Simulation summary

| Formula | Symmetry | Theory | Remark | Area fraction of open FS sheets [%] | Relative Fermi surface area of closed hole-like pockets [%] |
|---|---|---|---|---|---|
| WPt2 | Immm, No. 71 | DFT-r2SCAN | not checked against measurements | 96 | 4 |